DFT results

At the ωB97M-V//ωB97X-D3(BJ) level, gaseous Ni(iPr-amd) (name: (N,N'-diisopropylacetamidinato)nickel) (remark: spin-contaminated; lacks the spin-orbit correction) shows a Ni 3d AO contribution to the excess-electron MO (rearranged anion) of 91 %, a Ni 4s AO contribution to the excess-electron MO (rearranged anion) of 5 % and an RMS orbital radius r_rms of the additional electron in the rearranged negative ion of 0.9 angstrom.